| Formula | System | Functional | Remark | Bader charge of the hydrogen atom [e] |
|---|---|---|---|---|
| hydrogen-occupied oxygen vacancy (one H) in amorphous InGaZnO$_4$ | 0 charge state, H–Zn bond lengths 1.70 Å and 1.86 Å, shortest H···O distance 2.69 Å | DFT (r2SCAN) | a learned potential made the glass | -0.48 |